Crystal & Symmetry & Method & Result \\
\hline
BeSbF5 & No. 85 & r²SCAN+rVV10 & ρ_calc 3.73 g/cm3; energy relative to the most stable decomposition products 49 meV atom⁻¹; E_coh 4.48 eV/atom \\
(10-10) C14 Os2Y surface & No. 194 & DFT (r2SCAN) & WF 3.12 eV \\